Computed values

compound, space group, system, method, remark, result
Pt6CuSb, Fm-3m, -, SG4, -, volume 15.2 Å3/atom
cesium copper fluoride CsCuF5, Immm, -, PBEsol, doubtful, formation energy per atom -1.70 eV per atom
barium calcium nitride BaCaN4, C2, -2% biaxial strain in the (001) plane, r²SCAN+D3(BJ), -, calculated VBM–CBM gap 0.00 eV
AgAu2TeSe3Cl, Cm, -, HSE06, -, formation energy per atom -0.10 eV per atom
Sr3Ga2Se6, I4/mmm, -, HSE06, -, density of states N(E) averaged over approximately EF ± 0.4 eV 0.151 states/eV per atom
Rh3Au intermetallic, Pm-3m, -, PBEsol, -, ΔE_mix vs. Fm-3m Au and Fm-3m Rh 194.1 meV per atom; polycrystalline Poisson's ratio ν (Hill average) 0.329; longitudinal sound speed in the polycrystalline material 5.146 km/s; polycrystalline shear wave velocity 2.597 km/s; elastic Debye temperature θD 356.6 K
TiMo5Si4, P4/mmm, -, r²SCAN+D3(BJ)-ATM, -, formation energy per atom -0.14 eV per atom
In3NP2, P6_3mc, -, HSE06, -, calculated VBM–CBM gap 0.00 eV
wurtzite indium monoantimonide, -, "+1.5% uniaxial strain along [0001], other dimensions held", PET-OMat-S (machine-learned potential), -, elastic strain energy 1.935 meV per atom; uniaxial stress σ (positive in tension) 1.095 GPa
CaPN, P21/m, on the lattice of CaAsN, HSE06, -, lowest zone-center optical phonon frequency (negative if imaginary) 125.5 cm^-1
KClF6, R-3, +1.5% uniaxial strain along [11-20], SevenNet-l3i5 (machine-learned potential), doubtful, elastic strain energy 0.217 meV per atom; uniaxial stress σ (positive in tension) 0.306 GPa
Ti3STe5, P3m1, -, HSE06, doubtful: it includes the strain energy of another functional's geometry, formation energy per atom -0.92 eV per atom
lithium indium gallium telluride Li2InGaTe4, I-4, -, LDA, doubtful: it includes the strain energy of another functional's geometry, formation energy per atom -0.58 eV per atom
Cu2CdZrS2Se2, Fmm2, -, HISS, doubtful, electron band mass 0.82 m_e
Cd4SSeTe2, R3m, -, PBEsol, -, lowest zone-center optical phonon frequency (negative if imaginary) 23.41 cm^-1; average κL at 300 K 3.258 W/m·K; κ_lat ⊥ c at 300 K 3.570 W/m·K; orientation-averaged phonon thermal conductivity at 300 K for isotopically pure material 3.304 W/m·K
Ti2Zn2InGa intermetallic, P-6m2, -, r2SCAN, -, formation energy per atom -0.26 eV per atom